DFT results

cubic OsAl (Pm-3m), vacancy-mediated Li diffusion, substituting for Os, as a complex with a vacant Os site by r²SCAN → Bader charge on Li in the most stable configuration 0.83 e, local magnetic moment on Li in the most stable configuration 0 μ_B, relaxation volume Ω_rel of the lowest-energy state 0.6 Å^3, closest Li-Al contact in the lowest-energy structure 2.62 Å, closest Li-Os contact in the lowest-energy structure 2.96 Å
tetragonal Ta (P4_2/mnm), Li interstitial defect by r²SCAN → QTAIM atomic charge q(Li) 0.76 e, μ(Li) 0 μ_B, trace of the relaxation volume tensor 10.5 Å^3, d_min(Li-Ta) 2.25 Å
monoclinic Ga2O3, defect pair of Li incorporated on the Ga sublattice and a Li interstitial defect, charge -1, on the Ga site with 6 O at 1.94 to 2.08 Å, atom: Li with 4 O at 1.80 to 1.99 Å, 1 Li at 2.16 Å and 1 Ga at 2.33 Å, part of the defect by r²SCAN → ground-state Bader charge of Li 0.82 e
trigonal Nb2N (P-31m), Li interstitial defect by r²SCAN → QTAIM atomic charge q(Li) 0.74 e, μ(Li) 0 μ_B, trace of the relaxation volume tensor 6.2 Å^3, d_min(Li-N) 2.24 Å, d_min(Li-Nb) 2.25 Å
orthorhombic Ni2Si (Pnma), vacancy-mediated Li diffusion, Ni sublattice, paired with V_Ni, lattice parameters b < a < c by r²SCAN → Bader atomic charge of lithium in the transition-state configuration 0.82 e, μ(Li) at the transition state 0 μ_B, relaxation volume at the saddle point 0.3 Å^3, shortest Li-Si interatomic distance at the saddle point 2.36 Å, shortest Li-Ni interatomic distance at the saddle point 2.48 Å